Calculated properties

* m-HfO2, La_Hf-Nb_Hf pair, minimum-energy configuration at every charge state: DD-r²SCAN (remark: the supercell may bias an open shell's anisotropy; not checked against measurements) lowest principal value of the elastic dipole (positive if it expands the crystal) (charge -1, Fermi level at the valence band top) 11.3 eV, middle principal value of the elastic dipole (positive if it expands the crystal) (charge -1, Fermi level at the valence band top) 17.8 eV, highest principal value of the elastic dipole (positive if it expands the crystal) (charge -1, Fermi level at the valence band top) 23.2 eV
* 2H-AlN, Be_Al-Ca_Al pair, minimum-energy configuration at every charge state: DD-r²SCAN (remark: the pair may not be bound; not checked against measurements) lowest principal value of the elastic dipole (positive if it expands the crystal) (charge -2, Fermi level at the valence band top) -2.7 eV, middle principal value of the elastic dipole (positive if it expands the crystal) (charge -2, Fermi level at the valence band top) 21.6 eV, highest principal value of the elastic dipole (positive if it expands the crystal) (charge -2, Fermi level at the valence band top) 21.6 eV
* 4H-SiC, complex of vanadium replacing silicon and fluorine at an interstitial site, minimum-energy configuration at every charge state: DD-r²SCAN (remark: not checked against measurements) lowest principal value of the elastic dipole (positive if it expands the crystal) (charge 0) 14.3 eV, middle principal value of the elastic dipole (positive if it expands the crystal) (charge 0) 14.9 eV, highest principal value of the elastic dipole (positive if it expands the crystal) (charge 0) 16.6 eV
* beta-Si3N4 (#176), Al_Si-C_Si pair, minimum-energy configuration at every charge state: HSE06 (remark: not checked against measurements) lowest principal value of the elastic dipole (positive if it expands the crystal) (charge -1, Fermi level at the valence band top) -12.1 eV, middle principal value of the elastic dipole (positive if it expands the crystal) (charge -1, Fermi level at the valence band top) -9.7 eV, highest principal value of the elastic dipole (positive if it expands the crystal) (charge -1, Fermi level at the valence band top) -9.6 eV
* alpha-quartz SiO2 (P3221), Al on Si's site next to As on Si's site, in its lowest form at each charge: HSEsol (remark: not checked against measurements) lowest principal value of the elastic dipole (positive if it expands the crystal) (charge 0) -1.3 eV, middle principal value of the elastic dipole (positive if it expands the crystal) (charge 0) 0.9 eV, highest principal value of the elastic dipole (positive if it expands the crystal) (charge 0) 2.7 eV
* corundum (Al2O3), Hf_Al-Zr_Al pair, minimum-energy configuration at every charge state: HSE06 (remark: the supercell may bias an open shell's anisotropy; not checked against measurements) lowest principal value of the elastic dipole (positive if it expands the crystal) (charge -1, Fermi level at the valence band top) 30.7 eV, middle principal value of the elastic dipole (positive if it expands the crystal) (charge -1, Fermi level at the valence band top) 41.6 eV, highest principal value of the elastic dipole (positive if it expands the crystal) (charge -1, Fermi level at the valence band top) 53.0 eV
* Ge-I, S_Ge-Va_Ge pair, minimum-energy configuration at every charge state: HSE06 (remark: the spin is unsure) lowest principal value of the elastic dipole (positive if it expands the crystal) (charge 0) -11.1 eV, middle principal value of the elastic dipole (positive if it expands the crystal) (charge 0) -11.1 eV, highest principal value of the elastic dipole (positive if it expands the crystal) (charge 0) 1.5 eV